Computed values

LDA predicts that Gd-doped anatase TiO$_2$ with 2 Gd substituting for Ti and 1 oxygen vacancy per 16 formula units (space group P1, lowest-energy configuration sampled, fully relaxed at zero pressure, a ≤ b in the parent anatase frame, single domain, strain held fixed, 0 K) (remark: the same calculation in r2SCAN+rVV10 missed its lab check; the anatase cell is probably only metastable; the cell is polar, so this may be a frozen ferroelectric's response) has a lowest principal static k-value of 20.6, a middle principal value of the diagonalised static permittivity tensor of 37.7 and a largest principal zero-frequency dielectric constant of 64.7. DD-r²SCAN gives the B–vacancy complex (B$_{Si}$–V$_{O}$) in alpha-quartz silicon(IV) oxide (spin state with total moment 0 μB for defect charge +1 and 1 μB for defect charge 0, metastable form of the defect at charge +1) a transition level ε(+/0) measured from the VBM of 5.28 eV and a transition level ε(+/0) measured down from the CBM of 5.30 eV.